First-principles data

compound & symmetry & method & bulk modulus [GPa] \\
\hline
Hf$_{2}$GaSi & Amm2, No. 38 & r2SCAN & 146 \\
Li$_{3}$VS$_{4}$ & I$\bar{4}$2m, No. 121 & r2SCAN & 32 \\